Formula	Symmetry	Functional	Remark	Result
CsCl-type YTl	Pm-3m	r²SCAN	-	plasma energy ħω_p 4.35 eV; RMS Fermi velocity 5.40 ×10⁵ m/s; ρλ 18.7 ×10⁻¹⁶ Ω m²
IrNb3Te6	P6322	r²SCAN	-	average Bader charge of Ir -0.36 e; average Bader charge of Nb 1.11 e; average Bader charge of Te -0.50 e
Pt₂NiMg₄	R3̄m	r²SCAN	-	absorption cross section per unit volume of a small sphere in water from 400 to 700 nm 21 μm²/μm³; absorption cross section per unit volume of a small sphere in water from 700 to 1350 nm 4.2 μm²/μm³
La4Mg3Co	P4/mmm	r²SCAN	-	colour parameter L* 80; colour parameter a* 0.00; CIE 1976 b* coordinate 0.00; C* (CIELAB color) 0.00
Hf₂La₃N₆	I4/mmm	r²SCAN	-	net spin moment 0.09 μ_B/atom
Ba2MgZn5	P1	r²SCAN	metallic, and in good metals electrons carry most of the heat	bulk modulus divided by modulus of rigidity 2.50; longitudinal sound velocity 3.13 km/s; transverse acoustic velocity 1.60 km/s; mean sound speed 1.79 km/s; Debye temp. 182 K; minimum lattice thermal conductivity 0.41 W/(m K)
Rb3K2AgBr6	C2/m	r2SCAN+rVV10	-	nearest-neighbour Ag–Br distance 2.99 Å; nearest-neighbour K–Br distance 3.23 Å; nearest-neighbour Rb–Br distance 3.33 Å
OsYSr₂O₆	P2₁/c	r²SCAN	-	C46 3.5 GPa
ZrSc₂YN₄	P2/m	r²SCAN	-	density of states at the Fermi level 0.15 per eV per atom
CeYbP₂O₈	C2	r2SCAN+U	-	Ce 5d orbital occupancy per atom 1.1; DOS-weighted average of E − EF over occupied Ce 5d states -5.13 eV; Ce 4f orbital occupancy per atom 1.2; DOS-weighted average of E − EF over occupied Ce 4f states -0.44 eV; Yb 5d orbital occupancy per atom 1.0; DOS-weighted average of E − EF over occupied Yb 5d states -5.11 eV
GaMnICl₄	C2/m	r2SCAN+U+rVV10 shifted to the HSE06 gap	-	long-wavelength index of refraction 1.81; electronic part of the relative permittivity (εel) 3.26; n(589 nm) 1.85; Δn(λ → ∞) 0.123; Δn at 589 nm 0.144; Vd 26
CuTiP₂O₈	P2₁/m	r²SCAN	-	me* (5° from [101]) 23 m0; electron effective mass along the b axis 41 m0